PBEsol run on L12 TiPd3, (001)-plane biaxial strain: -2% finished: D(E) averaged from about 0.2 eV below to about 0.2 eV above EF = 0.498 states/eV per atom, Fermi velocity averaged over the Fermi surface = 2.207 10⁵ m/s, energy relative to the unstrained structure = 11.57 meV atom⁻¹, average in-plane normal stress (+ tensile, − compressive) = -6.803 GPa
PET-MAD-S 1.6 (machine-learned potential) run on ZrNb3N4 (Pm-3m) (remark: doubtful: the cell and its end members may not have kept one structure) finished: ΔH_mix relative to ZrN (Fm-3m) and NbN (Fm-3m) = 25.46 meV atom⁻¹
PBEsol run on AuInAg2 (P4/mmm) finished: average volume per atom = 18.1 Å³ per atom
rVV10 run on SrSc2O4 (C2/m) finished: calculated minimum direct energy gap = 3.388 eV